## gaseous Ge(OH)(OiPr)⁻, doublet, anion of: hydroxo(isopropoxo)germanium
ωB97X-D3(BJ) results
zero-point energy: 3.001 eV

## gaseous InEt(hmds), name: (bis(trimethylsilyl)amido)(ethyl)indium
ωB97X-D3(BJ) results
zero-point energy: 7.998 eV

## gaseous SiH2Ph⁺, singlet, cation of: dihydrido(phenyl)silicon
ωB97X-D3(BJ) results
zero-point energy: 2.955 eV

## gaseous Ru(acac)2, name: bis(acetylacetonato)ruthenium
ωB97X-D3(BJ) results
zero-point energy: 6.203 eV

## gaseous GaMe2(NiPr2), name: (diisopropylamido)dimethylgallium
ωB97X-D3(BJ) results
zero-point energy: 7.307 eV

## gaseous VCl2⁺, triplet, cation of: vanadium dichloride
ωB97X-D3(BJ) results
zero-point energy: 0.069 eV

## gaseous BH(CO)⁻, doublet, anion of: carbonylhydridoboron
ωB97X-D3(BJ) results
zero-point energy: 0.446 eV
lowest harmonic wavenumber: 32 cm-1
highest harmonic wavenumber: 2784 cm-1

## gaseous P2⁻, doublet, anion of: diphosphorus
ωB97X-D3(BJ) results
zero-point energy: 0.046 eV
harmonic wavenumber: 741 cm-1

## gaseous Si(O)MeCl⁻, doublet, anion of: chloro(methyl)oxosilicon
ωB97X-D3(BJ) results
zero-point energy: 1.117 eV
lowest harmonic wavenumber: 166 cm-1
highest harmonic wavenumber: 3136 cm-1

## gaseous SnH2(OMe)2, name: dihydridodimethoxotin
ωB97X-D3(BJ) results
zero-point energy: 2.652 eV

## gaseous NbF5(PH3)⁻, doublet, anion of: pentafluoro(phosphine)niobium
ωB97X-D3(BJ) results
zero-point energy: 0.993 eV

## gaseous IrMeCl, name: chloro(methyl)iridium
ωB97X-D3(BJ) results
remark: a ground state's spin is unsure
zero-point energy: 0.981 eV
lowest harmonic wavenumber: 62 cm-1
highest harmonic wavenumber: 3162 cm-1

## gaseous ZrCl4(OMe2)⁻, doublet, anion of: tetrachloro(dimethyl ether)zirconium
ωB97X-D3(BJ) results
zero-point energy: 2.362 eV

## gaseous ZnF(NH2)⁺, doublet, cation of: amidofluorozinc
ωB97X-D3(BJ) results
zero-point energy: 0.708 eV
lowest harmonic wavenumber: 127 cm-1
highest harmonic wavenumber: 3527 cm-1

## gaseous HCO⁺, singlet, cation of: formyl radical
ωB97X-D3(BJ) results
zero-point energy: 0.452 eV

## gaseous Si(NMe2)2(OiPr)⁻, singlet, anion of: bis(dimethylamido)(isopropoxo)silicon
ωB97X-D3(BJ) results
zero-point energy: 7.140 eV

## gaseous GeH(OMe)2, name: hydridodimethoxogermanium
ωB97X-D3(BJ) results
zero-point energy: 2.487 eV

## gaseous SnOCl2⁺, doublet, cation of: dichlorooxotin
ωB97X-D3(BJ) results
zero-point energy: 0.121 eV

## gaseous Bi(NMe2)3⁺, doublet, cation of: tris(dimethylamido)bismuth
ωB97X-D3(BJ) results
zero-point energy: 6.677 eV

## gaseous MgH(vinyl)⁺, doublet, cation of: hydrido(vinyl)magnesium
ωB97X-D3(BJ) results
zero-point energy: 1.185 eV
lowest harmonic wavenumber: 106 cm-1
highest harmonic wavenumber: 3182 cm-1

## gaseous Ir(EtCp)(cod)⁺, doublet, cation of: (1,5-cyclooctadiene)(ethylcyclopentadienyl)iridium
ωB97X-D3(BJ) results
zero-point energy: 8.924 eV

## gaseous CrO2I2, name: diiododioxochromium
ωB97X-D3(BJ) results
zero-point energy: 0.250 eV
lowest harmonic wavenumber: 69 cm-1
highest harmonic wavenumber: 1160 cm-1

## gaseous Ge(CH2SiMe3)Cl3⁺, doublet, cation of: trichloro(trimethylsilylmethyl)germane
ωB97X-D3(BJ) results
zero-point energy: 3.837 eV

## gaseous BH(OH2)⁻, doublet, in loosely held pieces, anion of: aquahydridoboron
ωB97X-D3(BJ) results
remark: more diffuse functions might bind the anion more
zero-point energy: 0.626 eV
lowest harmonic wavenumber: 59 cm-1
highest harmonic wavenumber: 4283 cm-1

## gaseous SiMe3(NHSiMe3)⁺, doublet, cation of: hexamethyldisilazane (HMDS)
ωB97X-D3(BJ) results
zero-point energy: 6.508 eV

## gaseous ZrS, name: zirconium monosulfide
ωB97X-D3(BJ) results
remark: a ground state's spin is unsure
zero-point energy: 0.036 eV
harmonic wavenumber: 578 cm-1

## gaseous Ge(SiH3)3⁺, singlet, cation of: tris(silyl)germanium
ωB97X-D3(BJ) results
zero-point energy: 2.049 eV

## gaseous SiH2(NMe3)⁺, doublet, cation of: dihydrido(trimethylamine)silicon
ωB97X-D3(BJ) results
zero-point energy: 3.835 eV

## gaseous InF3(py), name: trifluoro(pyridine)indium
ωB97X-D3(BJ) results
zero-point energy: 2.644 eV

## gaseous Mn(MeCp)(CO)⁺, sextet, cation of: carbonyl(methylcyclopentadienyl)manganese
ωB97X-D3(BJ) results
zero-point energy: 3.262 eV

## gaseous RuO(OH)2⁺, doublet, cation of: dihydroxooxoruthenium
ωB97X-D3(BJ) results
zero-point energy: 0.793 eV
lowest harmonic wavenumber: 162 cm-1
highest harmonic wavenumber: 3769 cm-1

## gaseous SiH3(hmds)⁺, doublet, cation of: (bis(trimethylsilyl)amino)silane
ωB97X-D3(BJ) results
zero-point energy: 6.974 eV